amorphous ZrO2–Ta3Ni interface; DFT-r2SCAN (remark: a learned potential made the glass); work function of the parted electrode 4.071 eV; unrelaxed work of separation 3.689 J/m²
amorphous Al2O3–largely disordered Sr interface, with 2 O/nm² at the interface; DFT-r2SCAN (remark: a learned potential made the glass); work function of the parted electrode 2.758 eV; unrelaxed work of separation 2.506 J/m²